Formula & Space group & Functional & Calculated direct band gap [eV] \\
\hline
NbNaN$_{2}$ & R-3m & SCAN & 1.418 \\